Simulation summary

Neutral interstitial Ar (Ar_i) in barium ferroniobate in P4/mmm (30-atom supercell, elemental reference states) was studied in PBEsol (remark: not the ground state; doubtful), where its ΔEf equals 7.30 eV.

Within PBEsol, the Ni2GaSb (100) surface in Pmn21 (7.3 Å slab) is found to have a surface energy γ of 1.36 J m⁻².

the ordered CdS0.5Se0.5 (100) surface in Pmn21 (6.3 Å slab) was studied in PBEsol, where its ionization potential equals 5.74 eV.

Within PBE+D3(BJ), an isolated sheet of MnBi2Se2Te2 in R-3m (1 monolayer) is found to have a heat of formation of -0.23 eV/atom.

C substituting for Sn (CSn) (site 1 of 4) in SnSi2 in Cm (8.33% C doping) was studied in r²SCAN, where its a-axis lattice constant equals 17.65 angstrom, its unit-cell edge length b equals 4.046 angstrom, its unit-cell edge length c equals 8.105 angstrom, its average distance from the dopant site to its 4 nearest neighbors equals 2.108 angstrom and its ΔV_atom/V_atom equals -4.743 %.

tetragonal zircon BiVO4 in I41/amd was studied in LAK, where its calculated Eg equals 3.03 eV.

Within PBE+D3(BJ), an isolated sheet of BiSbS3 in C2/m (1 monolayer) is found to have a calculated Eg of 1.21 eV.

Within PBE0@PBE, the PbSbS2Br (100) surface in C2/m (6.8 Å slab) is found to have an ionization potential of 6.08 eV.

A neutral native N interstitial (N_i) in Al6P5N in P31m (36-atom host supercell) was studied in rSCAN, where its net spin magnetization integrated over the cell equals 1 Bohr magnetons and its maximum local spin moment equals 0.290 Bohr magnetons.

Within PBEsol, PtNiSi2 in P4mm is found to have an a-axis lattice constant of 3.262 angstrom, a unit-cell edge length c of 4.844 angstrom, a crystal density of 9.987 g/cc, an average distance from each atom to its closest neighbor of 2.348 angstrom and a shortest interatomic distance of 2.300 angstrom.

Al7P3Sb2As2 in P1 was studied in PBE (remark: doubtful), where its electron effective mass equals 0.33 m_0.

the SiGe2N4 (010) surface in P21/m (6.0 Å slab) was studied in PBEsol, where its calculated Eg equals 1.45 eV.

The (100) surface of C49 HfSi2 in Cmcm (7.3 Å film) was studied in PBEsol, where its DOS within ~0.2 eV of EF equals 0.654 states/eV per atom.

ordered Hf0.5Ti0.5N in Pmmn was studied in r²SCAN+D3(BJ)-ATM, where its lowest q = 0 optical phonon frequency ν_opt (minus sign if imaginary) equals 145.7 1/cm.

A sheet of Hf2ZrTaSe8 in C2/m (2 layers) was studied in rev-vdW-DF2, where its DOS within ~0.2 eV of EF equals 0.295 states/eV per atom.

Within r²SCAN, P substituting for C (PC) (site 3 of 4) in ordered SnSi1.5Ge0.5C2 in Cm (1-in-12 replacement) is found to have a DOS within ~0.4 eV of EF of 0.130 states/eV per atom.

Experiment gives Mo2N (fcc, Fm-3m) a density of 9.46 g/cm³. Within PBEsol, dimolybdenum nitride in R-3m is found to have an a-axis lattice constant of 2.876 angstrom, a unit-cell edge length c of 14.78 angstrom, a crystal density of 9.687 g/cc, an average distance from each atom to its closest neighbor of 2.128 angstrom and a shortest interatomic distance of 2.128 angstrom.

Ga substituting for Ti (GaTi) (site 2 of 2) in CuFeTi2O6 in R3 (1-in-8 replacement) was studied in PBEsol, where its substitutional energy equals 4.37 eV.

ordered Ba0.5Ca0.5MoO4 in I-4 was studied in PET-OMat-S (machine-learned potential), where its V/N equals 15.5 Å^3/atom.

Within PBE, CdSnSiGeO7 in P1 is found to have a V/N of 12.9 Å^3/atom.

Within LDA, Ge2Bi2Te5 in Cm is found to have a V/N of 30.7 Å^3/atom.

the dizirconium silicide (101) surface in I4/mcm (10.3 Å slab) was studied in PBE, where its DOS within ~0.2 eV of EF equals 0.783 states/eV per atom.

Within LDA, an isolated sheet of ordered GeS0.5Se0.5 in Pmc21 (2-layer) is found to have an EA of 3.70 eV.

Al3GaPN3 in P63mc was studied in PET-MAD-S 1.6+D3(BJ) (machine-learned potential), where its bulk elastic modulus equals 168 GPa.

SnBiSbTe4 in R3m was studied in LDA (remark: without LO-TO splitting), where its highest-frequency Γ mode without LO–TO splitting equals 160 1/cm.

Sr6CaLa7 in Pm was studied in PBEsol, where its Ca–neighbour distance averaged over the 12 closest atoms equals 3.781 angstrom and its La–neighbour distance averaged over the 12 closest atoms equals 3.823 angstrom.

Within PBE, the (10-10) surface of wurtzite AlAs in P63mc (14.0 Å film) is found to have a surface energy γ of 0.62 J m⁻².

Mo substituting for Nb in Zr2NbC2N in P-3m1 (1 in 4) was studied in r²SCAN, where its DOS within ~0.4 eV of EF equals 0.238 states/eV per atom.

The (110) surface of chalcopyrite AgGaSe2 in I-42d (6.4 Å film) was studied in HSE06@PBE, where its EA equals 3.98 eV.

Within PBEsol, neutral interstitial H (H_i) in Zn2La in Fd-3m (24-atom host supercell) is found to have a DOS within ~0.4 eV of EF of 0.600 states/eV per atom.

Within PBEsol, In4B2P3As3 in Cm is found to have a heat of formation of -0.01 eV/atom.

Al2B4P5N in C222 was studied in PBEsol, where its heat of formation equals -0.16 eV/atom.